DFT results

dried amorphous SiO2, with strained, exposed Si and 1.4 free OH per nm², reaction O-H* + HfCl4 → O-HfCl3* + HCl at a full inhibitor layer of butanethiol (bound by BuSH → C4H9S* + H*; 0.7 per nm²), 1.45 nm² cell by r²SCAN+rVV10 (remark: one patch of a glass that a learned potential made; the slab has a lower form) => length of the reacting H–Cl bond in the transition-state structure 1.42 angstrom, length of the reacting Hf–O bond in the transition-state structure 2.02 angstrom, length of the reacting O–H bond in the transition-state structure 1.40 angstrom, length of the reacting Hf–Cl bond in the transition-state structure 2.77 angstrom
Cu2O(100) model of the Cu native oxide, with 5.6 bridging OH sites per nm², reaction O-H* + HfCl4 → O-HfCl3* + HCl at a full inhibitor layer of ethanol (bound by EtOH + OH* → C2H5O* + H2O; 5.6 per nm²), less one molecule per cell,, A = 1.43 nm² per cell by r²SCAN+rVV10 => length of the reacting H–Cl bond in the transition-state structure 1.38 angstrom, length of the reacting Hf–O bond in the transition-state structure 1.96 angstrom, length of the reacting O–H bond in the transition-state structure 1.58 angstrom, length of the reacting Hf–Cl bond in the transition-state structure 2.78 angstrom